First-principles data

Q: What does r²SCAN+rVV10 give for a surface O atom (bonded to H and 2 Hf, and to Hf of the adsorbate; 0.5 Å below the adsorbate-free surface's top heavy atom) beside reacted HfBr4 (split into Br3Hf (on Hf and O) and Br (on Hf)) on hydroxylated m-HfO$_2$($\bar{1}$11) with terminal and bridging OH coverages of 2.3 and 2.3 nm⁻² (at a coverage of 0.76/nm²) (remark: other products may be lower)?
A: The bond length O-H is 0.97 Å, the shortest bond length O-Hf is 2.30 Å, the longest bond length O-Hf is 2.38 Å and the bond length O-Hf (to the adsorbate) is 2.24 Å.

Q: What does PBE0-D3(BJ)//ωB97X-D3(BJ) give for the gas-phase dissociative ionization e⁻ + VOF2 → VOF⁺ + F + 2 e⁻ (remark: not checked against measurements)?
A: The thermochemical threshold energy at 0 K is 14.30 eV.

Task: estimate the LAK on r²SCAN geometries result for a Ga atom (neighbours O at 1.83, 1.88 and 1.91 Å; H at 1.58 Å; nearest metal Zn at 2.70 Å; 1.55 Å from the defect) at an O vacancy holding one H (charge +1; as H on metal; the missing O was bonded to 1 In, 1 Ga and 1 Zn; nearest metals Ga at 1.5 Å, Zn at 2.4 Å, In at 3.3 Å, Zn at 3.4 Å and Zn at 3.4 Å) in low-density amorphous structure of InGaZnO$_4$ at 5.24 grams per cubic centimetre (remark: such values missed their lab check; a learned potential made the glass; the sign means little, as η is near 1).
Answer: quadrupole coupling C_Q of ⁷¹Ga 21.0 MHz and field-gradient asymmetry η 0.94

Q: What does LC-ωPBE-D3(BJ)/SMD//B3LYP-D4 give for the aqueous cleavage of the Si-O bond of Si(OSiH3)(OH)2-OSiH3 (a cluster model of SiO2) by OH⁻ with N(CH3)4⁺ (3 further explicit waters, etchant at 1 mol/L, its parts already together, associative path) (remark: this method missed its lab check; the change with temperature is unreliable)?
A: The log10 of the Eyring rate per bond in s⁻¹ (80 °C, 1 mol/L of preassociated etchant) is 3.3.

Task: estimate the rev-vdW-DF2 result for octafluorocyclobutane adsorbed on bare Rh(111) (coverage 1.01 per nm², intact) (remark: the same calculation in r2SCAN+rVV10 missed its lab check).
Answer: adsorption energy (negative if bound) -0.29 eV

Task: estimate the r²SCAN+rVV10 result for AsH3 adsorbed on TiN(111), with a full layer of NH in the places of the next N (coverage 1.08 per nm², intact) (remark: not checked against measurements; an idealized termination).
Answer: adsorption energy (negative if bound) -0.23 eV

Q: What does rev-vdW-DF2 give for the band of the antisymmetric C-H stretch of CH3 bonded to Si (4 modes per cell) at the reacting site after the step N-H* + SiMe2(NMe2)2 → N-SiMe2(NMe2)* + HNMe2 on β-Si$_3$N$_4$(0001) covered with NH$_2$ (6.0 nm⁻²) and NH (6.0 nm⁻²) (supercell cross-section 1.5 nm²) (remark: not checked against measurements; the product may have lower forms)?
A: The infrared intensity (per cell, field normal to the surface) is 17 km/mol.

Q: What does HSE06 on r²SCAN geometries give for Ni dopant on the Si lattice site at the Shockley partial with 30° between its line and Burgers vector in silicon (Si) (space group Fd$\bar{3}$m) (Burgers vector 1/6⟨112⟩, line along ⟨110⟩, glide plane (111), core structure: glide set, with its core atoms paired along the line, one defect per 15.4 Å of line) (remark: not checked against measurements)?
A: The transition level above the bulk valence band (-1/-2, in the bulk) is 1.09 eV.

Q: What does RPBE give for ruthenium (Ru) (space group P6$_3$/mmc) (uniaxial tension along [0001] superimposed on a constant hydrostatic pressure of 4 GPa, other stress components relaxed, stress and strain relative to the hydrostatic state)?
A: The true tensile stress (at 1% tensile strain) is 5.39 GPa, the true tensile stress (at 2.5% tensile strain) is 13.0 GPa, the true tensile stress (at 5% tensile strain) is 24.2 GPa and the true tensile stress (at 7.5% tensile strain) is 33.6 GPa.

Task: estimate the DFT (r2SCAN) result for Zn$_{i}$ in wurtzite beryllium oxide (space group P6$_3$mc).
Answer: distance from the Zn atom to its nearest neighbour, O (charge 0) 1.89 Å, distance from the Zn atom to its nearest neighbour, O (charge -2) 1.89 Å, distance from the Zn atom to its nearest neighbour, O (charge -3) 1.93 Å and distance from the Zn atom to its nearest neighbour, O (charge -4) 1.95 Å

Q: What does ωB97X-D3(BJ) give for gaseous PhCN⁻ (doublet, anion of: benzonitrile)?
A: The zero-point energy is 2.608 eV.

Task: estimate the r²SCAN+rVV10 result for Ca-doped tetragonal (P42/nmc) ZrO$_2$ with Ca on 3.12% of cation sites and compensating vacancies on 1.56% of O sites (epitaxially strained to the (111) plane of the polar phase at +1% biaxial strain, in its own lowest-energy orientation, single Zr$_{31}$CaO$_{63}$ SQS).
Answer: volume per cation site 34.07 Å³ and mean in-plane stress (positive if tensile) 2.9 GPa